| crystal | symmetry | system | method | density of electronic states g(E) within roughly 0.2 eV on either side of the Fermi level [states/eV per atom] |
|---|---|---|---|---|
| YVAl$_{6}$ (100) surface | I4mm, no. 107 | film 10.0 angstroms in thickness | DFT (LDA) | 0.541 |